crystal, space group, system, functional, remark, result
Ge9C, Cm, -, PET-OMAD-S (machine-learned potential), -, bulk modulus K 76 GPa
monoclinic Pd8Fe2Sb, C2/m, "(100)-oriented surface, thickness t = 13.3 Å", HSE03, -, DOS within ~0.2 eV of EF 0.373 states/eV per atom; spin polarization near the Fermi level -28.39 %; highest spin moment of any atom 3.741 Bohr magnetons
monoclinic Sn2Pb3S5, C2/m, -, r2SCAN+rVV10, doubtful: the gap is so narrow that the bands may be crossed or inverted, computed E_gap 0.1 eV
triclinic Nb4Ag3CuO12, P1, -, r2SCANh, doubtful: it includes the strain energy of another functional's geometry, formation energy referenced to the P21/c phases of CuNbO3 and AgNbO3 17.92 meV atom⁻¹
Ag4Al3, Cm, "(010) surface, 5.9 Å film", EAM (force field), -, γ_surf 1.1 J m-2
tetragonal CuPtCo, P4mm, "(110)-oriented surface, thickness t = 7.6 Å", r2SCAN+rVV10, doubtful: it includes the strain energy of another functional's geometry, γ_surf 2.3 J m-2
orthorhombic VTiO4, C2221, "(110)-oriented surface, thickness t = 9.2 Å", r2SCAN+D3(BJ), "doubtful: the cells may differ in a second way, such as a distortion that only some of them made, so their differences needn't come from the stated change", EA 4.9 eV
weberite-type AlCoAg2F7, -, "oxygen incorporated on the fluorine sublattice (O_F) (next to 2 Co), 1-in-28 replacement", PBEsol+DMFT, -, maximum dynamically screened moment of a d shell in the paramagnetic state 2.931 Bohr magnetons; maximum equal-time d-shell moment 2.943 Bohr magnetons